DFT results

Calculations on a Hf atom (bonded to 6 O at 2.04 to 2.37 Å; 2.1 Å from the defect's centre; 1.5 Å into the monoclinic HfO2 from the interface) at an O vacancy (charge -2; 3.4 Å into the monoclinic HfO2 from the interface) in a stack of m-phase HfO2(001) on an amorphous SiO2 layer with PBEsol ΔSCF on HSE06 geometries (remark: atoms' shifts narrowly missed their lab check; one small model of the interface; the frozen core made Hf's shifts 21% too large in test molecules) yield a Hf 4f binding energy shift with respect to the same atom without the defect of -1.67 eV, a Hf 4f core-level shift in the initial-state approximation, with respect to the same atom in the absence of the defect of -0.85 eV and a final-state contribution to the Hf 4f core-level shift relative to the same atom without the defect of -0.82 eV.
With HSE06 on r²SCAN geometries, we obtain for an O atom (bonded to 3 Ga; 3.38 Å from the defect) at interstitial H (charge -1; as a hydroxyl; nearest metals Ga at 2.4 Å, Ga at 2.5 Å, Ga at 2.6 Å, Ga at 2.6 Å and Ga at 2.9 Å) in amorphous gallium-zinc oxide (5:1 Ga:Zn) (remark: such values missed their lab check; a learned potential made the glass; metals trap two of the electrons; includes a lasting rearrangement of the glass) a nuclear quadrupole coupling constant C_Q of ¹⁷O of 5.48 MHz.
Calculations on an ordered monolayer of the amine C12H27N (R-NH2 → RNH2*, R = dodecyl) on bare (110) surface of NiAl with optB88-vdW on rev-vdW-DF2 geometries (remark: this kind of calculation missed its lab check) yield a surface density that minimises the energy per molecule, of the two values 3.46 and 4.33 of 3.46 molecules/nm².
Calculations on niobium-doped 2H-MoTe2 (P63/mmc) at a doping level of 2.6×10²⁰ atoms/cm³ (2% Mo-site substitution) (layered crystal in bulk form, neutral dopant superlattice, r2SCAN+rVV10 cell parameters of the undoped host, SOC excluded) with r²SCAN on r²SCAN+rVV10 geometries (remark: the same calculation in HSE06 missed its lab check; the sampled k-points may miss some valleys) yield a m*_opt (undoped host + jellium, same hole concentration) of 1.31 mₑ and a bare plasma energy of the undoped host with the same number of holes in jellium of 0.523 eV.
With r²SCAN+rVV10, we obtain for the reaction Ta-O + HBr → Ta-Br + H-O of one molecule with one Ta-O bond in Ta2O5 (amorphous) (activated complex at one 2.01 Å bond selected for a low-lying TS, attacked Ta centre with 5 O ligands, departing O linked to 3 Ta at 100° and 141° to that bond) (remark: a learned potential made the glass; the attacked bond doesn't fully break) a Bader charge on the attacked Ta atom of 2.90 e, a Bader charge on the leaving O atom of -1.28 e, a Bader charge q of the Br from the incoming molecule of -0.34 e and a Bader charge on the transferred H atom of 0.35 e.
Calculations on the band of the antisymmetric Ru-C stretch of CH2 bonded to C and Ru (2 modes per cell) at the reacting site after the step Ru(dmbd)(CO)3 → Ru(dmbd)(CO)2* + CO* (dmbd = 2,3-dimethylbutadiene) on bare Mo(110) (1.1 nm² cell) with GGA-PBEsol (remark: the product may have lower forms) yield an average length of the stretching bonds of 2.202 Å.
With HSE, we obtain for N on O's site next to Ti on Zr's site in monoclinic ZrO2 in P21/c (charge 0, spin 1/2, on the O site with 3 Zr at a mean 2.09 Å, about C1 symmetry, nucleus: N with 1 Ti at 1.96 Å and 2 Zr at 2.18 to 2.24 Å, part of the defect and with the most spin) (remark: this charge is never the stable one) a ¹⁴N Fermi contact hyperfine constant of 18.6 MHz, an axial part b of the ¹⁴N hyperfine interaction (A∥ = a_iso + 2b) of 36.1 MHz, a ¹⁴N quadrupole coupling constant e²qQ/h of 6.02 MHz, an asymmetry of the EFG tensor of 0.16, a N↑ − N↓ in the atom's Voronoi cell of 0.857 electrons and a PAW-sphere s spin population of the atom of 0.017 electrons.
Calculations on the Mo_In–Al_In complex in bixbyite indium sesquioxide (charge +1, spin 1, on the In site with 6 O at a mean 2.18 Å and the In site with 6 O at a mean 2.19 Å, about C1 symmetry, nucleus: Mo with 6 O at 2.01 to 2.17 Å, part of the defect and with the most spin) with HSE yield a N↑ − N↓ in the atom's Voronoi cell of 1.635 electrons, a PAW-sphere s spin population of the atom of 0.007 electrons, a p-orbital spin population in the atom's PAW sphere of -0.001 electrons, a Nd↑ − Nd↓ in the atom's PAW sphere of 1.487 electrons and a Nf↑ − Nf↓ in the atom's PAW sphere of 0.001 electrons.
Calculations on an O vacancy with added F near the Al2O3/In-terminated InAs(001) interface (0.4 Å into the amorphous Al2O3 from interface 1, the upper cation-terminated (001) face of InAs against Al2O3) with HISS (remark: one site in one model; includes a wider rearrangement of the stack; a lower structure may be missing; not checked against measurements) yield a ΔE_rxn for passivation at EF = (EC + EV)/2 of InAs (molecular F2 reservoir, negative = exothermic) of -5.01 eV and a reaction energy of passivation by HF with 1/2 H2 released (negative if exothermic), EF at mid-gap of InAs of -1.97 eV.
Calculations on dissociation of adsorbed CH3NC(CH2)N into adsorbed CH2CN and CH3N on Al/Cu-terminated η2-CuAl(001) (axis setting b < c < a) with rev-vdW-DF2 (remark: this method missed its lab check; the barrier may be too low, as DFT didn't follow the whole path) yield a barrier height from the adsorbed reactant to the transition state of 1.54 eV.
Calculations on a Ge vacancy near the interface of pseudomorphic Ge on Si(001) (8.0 Å into the Ge from interface 1, at a site bonded to 4 Ge) with HSE (remark: one site in one model) yield a spin-only total magnetic moment of the supercell, charge state 0 of 0.00 Bohr magnetons and a closest Ge–Ge distance across the vacancy at charge 0 of 2.80 Å.
With r²SCAN with HSE06 band edges, we obtain for Co_i in zeta-niobia (remark: a lower state may be missing; the carriers may be the host's own; a charge may not be stable; a further charge may be stable) a highest thermodynamically stable charge state of 7 e.